{"formula": "the third transition state in the aqueous cleavage of the Si-O bond of Si(OSiH3)F2-OSiH3 (a cluster model of SiO2) by water", "case": "6 further explicit waters, in pure water, associative path; at this point: Si-O breaks and H transfer", "xc": "B3LYP-D4/C-PCM", "Si-O distance (bond to the leaving group) [Å]": 2.236, "magnitude of the imaginary frequency [cm-1]": 154}
{"formula": "second transition state in the aqueous cleavage of the Si-O bond of SiF3-OAl(OH)3⁻ (a cluster model of a silicate of Al) by acid hydrolysis with H3O⁺", "case": "3 further explicit waters, etchant at 1 mol/L, associative path; at this point: H transfer", "xc": "B3LYP-D4/C-PCM", "Si-O distance (bond to the leaving group) [Å]": 1.688, "magnitude of the imaginary frequency [cm-1]": 553}